Computed values

monoclinic HfO₂ in P2₁/c, defect pair of an Al-for-Hf substitution and a Si-for-Hf substitution (Al_Hf–Si_Hf), charge 0, spin 1/2, about C1 symmetry, nucleus: O with 1 O at 2.13 Å and 3 Hf at 2.14 to 2.20 Å, with the most spin by HSE06 (remark: a lower, rearranged state exists) → ¹⁷O hyperfine coupling (Axx + Ayy + Azz)/3 -82.1 MHz, ¹⁷O anisotropic hfi parameter (A∥ − a)/2 -93.8 MHz, oxygen-17 quadrupole coupling constant (QCC) -8.40 MHz, asymmetry parameter of the electric-field-gradient (EFG) tensor 0.12, spin-up minus spin-down electron count in the atom's Voronoi cell 0.579 electrons, atomic s spin population ρs (PAW sphere) 0.014 electrons
Si–N bond-breaking reaction between OH⁻ and a cluster mimicking silicon nitride (SiF₃-N(SiH₃)₂) under aqueous conditions, 1 M etchant plus 6 more explicit water molecules, associative channel, second alternative to the lowest channel identified by ωB97M-V/C-PCM//B3LYP-D4 (remark: this method missed its lab check; rough, as a constrained structure stands in for a saddle; ωB97M-V's Si-N barriers are far below those from measured etch rates) → effective activation Gibbs energy at 25 °C (maximum rise above the lowest preceding minimum, reactants included) 85.8 kJ/mol
w-AlN, Ta-for-Al substitution (Ta_Al), charge 0, spin 1, about C3v symmetry, nucleus: Al with 4 N at 1.87 to 1.91 Å, 3.31 Å from the atom with the most spin, mean of 3 alike by HSE06 → spin-up minus spin-down electron count in the atom's Voronoi cell 0.013 electrons, atomic s spin population ρs (PAW sphere) 0.002 electrons, p-projected spin magnetization within the atom's PAW sphere 0.004 electrons, d-orbital spin population in the atom's PAW sphere 0.002 electrons
zinc blende GaAs in F4̄3m, Pd-for-Ga substitution (Pd_Ga), charge -1, spin 1, about C3v symmetry, nucleus: As with 4 Ga at 2.44 to 2.45 Å, 6.25 Å from the atom with the most spin, mean of 3 alike by HSE06 (remark: the ground state is unsure; sensitive to the k-mesh) → spin-up minus spin-down electron count in the atom's Voronoi cell 0.013 electrons, atomic s spin population ρs (PAW sphere) 0.001 electrons, p-projected spin magnetization within the atom's PAW sphere 0.007 electrons